With DFT-r2SCAN, we obtain for V2MoSi (Ama2) an atomic volume of 13.3 Å3/atom.